Calculated properties

Within HSE06, Mg substituting for Ag in NbAgIn2 [P4/mmm] (1 in 8) is found to have a density of states within about 0.4 eV of the Fermi energy of 0.239 states/eV per atom.

ordered InP0.8As0.2 [R-3m] was studied in r2SCAN, where its formation enthalpy equals -0.1 eV/atom.

Within BEEF-vdW, MnPd [P4/mmm] (remark: not the ground state) is found to have a magnetic moment per atom of 2.2 Bohr magnetons per atom.

Within LDA, a (100)-oriented surface of dittmarite-type KH2NiPO5 (11.0-Å-thick slab) is found to have a magnetic moment per atom of 0.2 Bohr magnetons per atom.

KGeF2Cl [P21/m] was studied in SevenNet-0+D3(BJ) (machine-learned potential), where its atomic volume equals 22 Å3/atom.

Y5ScSiSe3S2 [Cm] was studied in r2SCAN, where its mass density equals 4.985 g/cc, its mean nearest-neighbor separation equals 2.756 Å, its lattice parameter a equals 6.898 Å, its cell parameter along the b axis equals 11.93 Å, its unit cell dimension c equals 7.007 Å and its angle β between the conventional lattice vectors a and c equals 109.0 °.

Within PBEsol, Cs-site Rb (next to 2 Br, 3 Cl and 1 H) in Cs4HCl2Br [P2/m] (1/16 substitution) is found to have a substitution energy of 0.1 eV.

Within HSE06, a (110)-oriented surface of Y5Cu4Al [P4/mmm] (7.3-Å-thick slab) (remark: doubtful: it includes the strain energy of another functional's geometry) is found to have a specific surface energy of 1.2 J/m^2.

In the lab, ZrS2 (hexagonal, P-3m1) shows a density of 3.82 g/cm³ (theoretical density). ZrS2 [Cmc21] was studied in r2SCAN+D3(BJ), where its lattice parameter a equals 3.675 Å, its cell parameter along the b axis equals 6.362 Å, its unit cell dimension c equals 11.81 Å, its mass density equals 3.737 g/cc, its mean nearest-neighbor separation equals 2.563 Å and its average nearest-neighbor distance around S (CN = 3) equals 2.563 Å.

In-site Tl (site 2 of 2) in Mg12RhIn3 [P4/mmm] (1/6 substitution) was studied in LAK, where its density of states within about 0.4 eV of the Fermi energy equals 0.404 states/eV per atom.

Within HSE06, a (11-20)-oriented surface of ordered Mg0.25Zn0.75S0.75Se0.25 [P3m1] (3.9-Å-thick slab) is found to have a theoretical minimum vertical band gap of 4.088 eV.

A (110)-oriented surface of LiNbFeSn [F-43m] (4.3-Å-thick slab) was studied in HSE06 (remark: doubtful), where its magnetic moment per atom equals 0.6 Bohr magnetons per atom.

Rb-site Ba in RbCuO2 [C2/c] (1/8 substitution) was studied in r2SCAN+D3(BJ)-ATM, where its total magnetization of the cell equals 1 Bohr magnetons and its largest local magnetic moment (spin contribution) equals 0.285 Bohr magnetons.

Within HSE06, PtPd3In4 [R3] is found to have a density of states within about 0.4 eV of the Fermi energy of 0.243 states/eV per atom.

Within PBEsol, Fe-site Pb in L12 FePd3 (1/8 substitution) is found to have a density of states within about 0.4 eV of the Fermi energy of 0.976 states/eV per atom, a spin polarization near the Fermi level of -44.49 % and a largest local magnetic moment (spin contribution) of 3.318 Bohr magnetons.

Within PBEsol, the neutral Na self-interstitial in NaY3SiS7 [P63] (supercell size: 24 atoms, reference: pure elements) (remark: doubtful) is found to have a formation enthalpy of 1.8 eV.

Within BEEF-vdW, Nb-site In in Ta2NbMoSe8 [P-6m2] (1/4 substitution) (remark: doubtful: the cells may differ in a second way, such as a distortion that only some of them made, so their differences needn't come from the stated change) is found to have a density of states within about 0.4 eV of the Fermi energy of 0.485 states/eV per atom.

Within SOGGA, Hf2NbVN4 [Cm] is found to have a density of states within about 0.4 eV of the Fermi energy of 0.296 states/eV per atom.

Within r2SCAN, neutral Si on the Pd site in Ba2Pd6SiP [R-3m] (calculated in a cell of 30 atoms) is found to have a density of states within about 0.4 eV of the Fermi energy of 0.350 states/eV per atom.

Ta-site Au (site 1 of 2) in 6R-TaSe2 (1/8 substitution) was studied in vdW-DF-cx, where its density of states within about 0.4 eV of the Fermi energy equals 0.548 states/eV per atom.

Within GAM, a (101)-cut slab of Sc5Cu4Al (~13 Å thick ({510} of the parent cubic lattice)) is found to have a density of states within about 0.2 eV of the Fermi energy of 0.973 states/eV per atom.

Hf3BSe3 [P21/m] was studied in r2SCAN, where its density of states within about 0.4 eV of the Fermi energy equals 0.226 states/eV per atom.

Cs2ThI2Br4 [I4/mmm] was studied in HSE06 (remark: doubtful: the cell and its end members may not have kept one structure), where its formation energy referenced to the Fm-3m phases of Cs2ThI6 and Cs2ThBr6 equals 1.522 meV per atom.

Within HSE06, a (010)-oriented surface of W4Mo2C3 [Cm] (13.5-Å-thick slab) (remark: doubtful: it includes the strain energy of another functional's geometry) is found to have a specific surface energy of 3.4 J/m^2.